DFT results

Task: estimate the r2SCAN meta-GGA result for CuFe3Nb2 [P63/mmc].
Answer: formation energy -0.01 eV atom⁻¹

Q: What does r2SCAN meta-GGA give for Ge2RuO6 [Pbcn]?
A: The formation energy is -1.53 eV atom⁻¹.

Experimentally, Bi2Te3 (R-3m) has a formation enthalpy of -77.4 kJ/mol, or -0.16 eV/atom (298 K).
Task: estimate the r²SCAN+rVV10 result for Bi2Te3 [Immm].
Answer: formation energy -0.17 eV atom⁻¹

Q: What does r²SCAN+rVV10 give for VSe5 [C2221]?
A: The formation energy is -0.34 eV atom⁻¹.

Task: estimate the r²SCAN+rVV10 result for WOI2 [C2/m].
Answer: formation energy -0.85 eV atom⁻¹

Q: What does r2SCAN meta-GGA give for InNiGe [F-43m]?
A: The formation energy is -0.13 eV atom⁻¹.

Task: estimate the r²SCAN+rVV10 result for CoCu2Se3 [P-3].
Answer: formation energy -0.25 eV atom⁻¹

Task: estimate the r2SCAN meta-GGA result for PtHf4Si5 [Pmmn].
Answer: formation energy -0.82 eV atom⁻¹